Simulation summary

HfSe2 (hafnium diselenide), 2D sheet by PBE+D3(BJ) => lattice parameter a 3.638 angstrom, average nearest-neighbor distance 2.693 angstrom, z_max − z_min of the atomic positions 3.373 angstrom
YNbO4 (yttrium niobate) [P21] by PBE => lattice parameter a 5.236 angstrom, lattice parameter b 5.211 angstrom, length of lattice vector c 5.417 angstrom, ρ 5.583 g/cc, average nearest-neighbor distance 2.012 angstrom, β (conventional cell) 98.33 deg [measured: YNbO4 (C2/c): density = 5.52 g/cm³]
Ga3SbAs2 [P3m1] by PBE => lattice parameter a 4.181 angstrom, length of lattice vector c 10.24 angstrom, ρ 5.149 g/cc, average nearest-neighbor distance 2.518 angstrom, mean separation ⟨d⟩ between gallium and its 4 closest neighbors 2.562 angstrom
RuMnO3 [R3c] by PBE => lattice parameter a 5.007 angstrom, length of lattice vector c 14.28 angstrom, ρ 6.554 g/cc, average nearest-neighbor distance 1.962 angstrom, mean separation ⟨d⟩ between manganese and its 6 closest neighbors 2.027 angstrom